CuAu$_2$TaTe$_4$ [P$\bar{4}$2m] by DFT-r2SCAN -> K$_0$ 31 GPa
MgVO3 [Pnma], bands: r2scan, kelvin: 600 by r²SCAN+DMFT on the frontier bands at 600 K, paramagnetic -> persistent local magnetic moment along one axis in the paramagnetic state (frontier-band DMFT) 1 μ_B